Simulation summary

1. Sn3Si5 (R3m, #160): HSE06 volume per atom 25.3 Å3/atom
2. TiCo2Al (Fm-3m), on the lattice of TiAg2Al: r2SCAN (remark: doubtful; without LO-TO splitting) ω_max(Γ) 201 cm-1
3. CaZn3Ge (I4mm, #107): PET-OMat-S (machine-learned potential) modulus of rigidity (Hill average) 34.67 GPa, Young's modulus E in the Hill approximation 86.57 GPa, Poisson's ratio (Voigt–Reuss–Hill average) 0.248, polycrystalline longitudinal sound velocity 4.397 km/s, shear sound speed (polycrystalline) 2.544 km/s, θD^el 314.2 K
4. BaSrMgWO6 (F-43m, #216), at 5 GPa: r2SCAN unit-cell parameter a 7.935 angstrom, volumetric mass density 7.033 g/cm³, average nearest-neighbor distance ⟨dNN⟩ 2.110 angstrom, min. Mg–1NN distance 2.047 angstrom, distance from Mg to its farthest first-shell neighbor 2.047 angstrom, volume change -3.215 %